Calculated properties

- MoOF₄ on the (110) surface of molybdenum precovered with 3.6 C₂H₅ species per nm², lateral cell area: 1.12 nm²: rev-vdW-DF2 (remark: the layer rearranges into a higher form than its reference, and a lower one may exist; it may split as it lands) nearest-neighbour distance from adsorbate Mo to surface Mo 2.58 Å, shortest F-Mo distance (adsorbate F, surface Mo) 2.17 Å, shortest O-Mo distance (adsorbate O, surface Mo) 2.06 Å, length of the longest Mo-F bond within the adsorbed species 2.09 Å, d_Mo–O of the adsorbed species 2.10 Å